{"compound": "Fe7Tc(PO4)8", "space_group": "Pm", "method": "r²SCAN+U", "remark": "the magnetic order is undecided", "largest site-resolved magnetic moment [μ_B]": 3.99, "magnetization [T]": 0.02, "min(E_non-FM) − EFM [meV per magnetic atom]": -44}
{"compound": "Mg3AuGa3", "space_group": "C2/m", "method": "r2SCAN", "E_f [eV/atom]": -0.3}
{"compound": "Lu2Pd2Sn", "space_group": "P4/mbm", "system": "(211) surface", "method": "r2SCAN", "E_surf [J m⁻²]": 1.2}
{"compound": "YNiBiO", "space_group": "P4/nmm", "method": "r2SCAN", "remark": "the magnetic order is undecided", "largest site-resolved magnetic moment [μ_B]": 0.53, "magnetization [T]": 0.10, "modulus of the electron spin polarization P(EF) [%]": 35, "min(E_non-FM) − EFM [meV per magnetic atom]": 1}
{"compound": "MgCd2S3", "space_group": "Cmc21", "method": "r²SCAN+rVV10, under hydrostatic pressure", "bulk modulus B under hydrostatic conditions [GPa]": 62}
{"compound": "Sc4AsSe3", "space_group": "I4/mmm", "method": "r2SCAN", "total magnetic moment per atom [Bohr magnetons per atom]": 0.0}
{"compound": "La5CuBi3", "space_group": "P63/mcm", "system": "(10-10) facet", "method": "r2SCAN", "vacuum work function [eV]": 3.5}
{"compound": "Mg8PdPt2", "space_group": "Immm", "system": "(100) facet", "method": "r2SCAN", "vacuum work function [eV]": 3.8}
{"compound": "Y2PtGe", "space_group": "P21/m", "system": "(20-1) facet", "method": "r2SCAN", "E_surf [J m⁻²]": 1.3}
{"compound": "Mn2TeO6", "space_group": "P42/mnm", "method": "HSE06", "computed electronic band gap [eV]": 2.4}
{"compound": "La3AgSn3", "space_group": "C2/m", "system": "(20-1) surface", "method": "r2SCAN", "vacuum work function [eV]": 2.7}
{"compound": "Cu15Mg8CoO32", "space_group": "C2/m", "method": "r²SCAN+U", "E_f [eV/atom]": -1.3}